Compound  System  Method  Remark  Intrinsic activation barrier (referenced to the adsorbed reactants) [eV]
(101) α-cristobalite SiO2 bearing 4.9 NH2 groups per nm²  etch step (*O)3SiF + HF(g) + H2O(g) → (*O)2SiF2 + *OH + H2O(g) (HF breaking the Si-O back bond, with H2O as the proton's relay), 1.63 nm² cell  HSE06-D3(BJ)//r2SCAN+rVV10 with a CCSD(T) cluster correction  r2SCAN+rVV10 missed its lab check on barriers; a proton is already shared or passed in the adsorbed state; other bonds change too; the surface is metastable, as it has a lower form  1.42